crystal & case & functional & remark & result \\
\hline
perovskite-phase SrTiO₃ with 1 magnesium substituted for titanium and 1 oxygen vacancy for every 4 formula units & lowest-energy ordering sampled, stress-free Pm structure & DD-PBE0 on r2SCAN+rVV10 geometries & not checked against measurements & calculated bandgap energy 3.50 eV \\
orthorhombic tantalum(V) nitride & Na substituting for Ta, substitutional on Wyckoff site 4c, surrounded by 6 nitrogen atoms at a mean 2.08 Å, atoms taken from and returned to the pure elements & r2SCAN with HSE06 band edges & not checked against measurements & midgap formation energy 6.85 eV; favored charge state for the Fermi level at the gap center -4 e \\
otherwise H-terminated Si(001)-(2×1) & reaction SiHCl3(g) → SiHCl2* + Cl* (dissociative adsorption; SiHCl2 goes to the C atom and Cl to the Si atom) at the two atoms of one dimer (bare Si and bare C), 2.36 nm² surface cell & RPBE//r2SCAN+rVV10 & r2SCAN+rVV10 missed its lab check on barriers & activation energy with respect to the adsorbed reactant 0.41 eV; ETS relative to separated reactants 0.65 eV; activation energy of the reverse reaction 1.93 eV; effective energy barrier (largest climb from any state to any later state on the path) 0.65 eV \\
amorphous SiO₂ with 4.1×10¹⁴ OH/cm² & reaction [C4H12NSi]* + Mo(PhEt)2 → [C4H12NSi]Mo(PhEt)* + PhEt (Mo(PhEt)2 = bis(ethylbenzene)molybdenum) at a full inhibitor layer of bis(dimethylamino)dimethylsilane (bound by SiMe2(NMe2)2 + H* → SiC4H12N* + C2H7N; 2.1 per nm²), less one molecule per cell,, in-plane cell area 1.45 nm², pressure of the gas 10 Pa & transition-state theory on HSE06-D3(BJ)//r2SCAN+rVV10 & not checked against measurements; a lower path may exist; from a constrained structure, not a true saddle; one patch of a glass that a learned potential made; the reference layer relaxed to a lower form; the slab has a lower form; with estimated vibrations & log10 of the net rate per site in s⁻¹ at 150 °C, ignoring competing reactions -24.0; log10 of the net rate per site in s⁻¹ at 250 °C, ignoring competing reactions -19.7; log10 of the net rate per site in s⁻¹ at 350 °C, ignoring competing reactions -16.8 \\
Pd–Ag pair (neutral atoms, isolated) & unrestricted formalism, lowest electronic state obtained & scalar-relativistic r2SCAN & - & net number of unpaired spins at a separation of 0.35 Å 3; net number of unpaired spins at a separation of 0.4 Å 5; net number of unpaired spins at a separation of 0.45 Å 5; net number of unpaired spins at a separation of 0.5 Å 5; net number of unpaired spins at a separation of 0.6 Å 1; net number of unpaired spins at a separation of 0.7 Å 1 \\
monoclinic hafnia & Mn substituting for Hf, charge +1, spin 2, about C1 symmetry, nucleus: Hf with 7 O at 2.04 to 2.22 Å, 3.1 Å from the atom with the most spin & DD-PBE0 on HSE06 geometries & hardly checked against measurements for such a metal; the ground state is unsure; the isotropic part lacks core polarization & ¹⁷⁷Hf Fermi contact hyperfine interaction 6.30 MHz; ¹⁷⁷Hf anisotropic hyperfine parameter b (A∥ = a + 2b) 0.39 MHz \\
the gas-phase dissociative electron attachment e⁻ + MoF2Cl → MoF2⁻ + Cl & - & PBE0-D3(BJ)//ωB97X-D3(BJ) & not checked against measurements; a ground state's spin is unsure & thermodynamic threshold (T = 0 K) 2.76 eV \\
the gas-phase reaction Al(N(CH3)2)2(CH3) → Al(N(CH3)2)(CH3) + N(CH3)2 & - & optB88-vdW//PBE0-D3(BJ) & not checked against measurements & enthalpy of reaction at 298 K 357.4 kJ mol⁻¹ \\
loss of one H atom from adsorbed CH₃C(C)CH₃ to the Ni(111) surface, leaving CH₃C(C)CH₂* and H* & - & RPBE//rev-vdW-DF2 & - & Ea from the adsorbed reactant 1.05 eV \\
C₂H₆/Ir(211) & - & rev-vdW-DF2 & - & change in zero-point energy upon adsorption -0.03 eV; net atoms-in-molecules (AIM) charge of the adsorbate 0.09 e; adsorption-induced work function change at a coverage of one adsorbate per 1.09 nm² -0.70 eV; upper end of the adsorbate's harmonic vibrational spectrum 3031 1/cm \\
wurtzite ZnO(0001) surface hydroxylated with 5.6 OH/nm² at bridging sites & reaction O-H* + RuO4 → O-RuO3(OH)*, 1.08 nm² supercell & HSE06-D3(BJ)//r2SCAN+rVV10 & r2SCAN+rVV10 missed its lab check on barriers; a higher saddle may lie on the way; includes a rearrangement of the surface; its electronic state is in doubt; the path was followed in a higher electronic state; the polar slab has an unscreened field & energy barrier with respect to the adsorbed state 0.51 eV \\
normal spinel magnesium aluminum oxide & C substituting for Al & r2SCAN with HSE06 band edges & the host's gap may be too narrow; this method missed its lab check & trap level Et − Ev (+1/0) 4.02 eV; trap depth Ec − Et (+1/0) 3.17 eV; trap level Et − Ev (0/−1) 5.07 eV; trap depth Ec − Et (0/−1) 2.11 eV \\